First-principles data

CdAlSbSe (R3m, rhombohedral) by DFT (r2SCAN) → r2SCAN-calculated ε$_{inf}$ 8.15